At the HSE06 on r2SCAN+rVV10 geometries level, antipolar orthorhombic (Pbca) Hf0.5Zr0.5O2 with Ga on 9.38% of the cation sites and P on 9.38% of the cation sites (stress-free, one quasi-random Hf13Zr13Ga3P3O64 cell) (remark: not checked against measurements) shows an energy relative to the monoclinic phase of 190.6 meV per formula unit.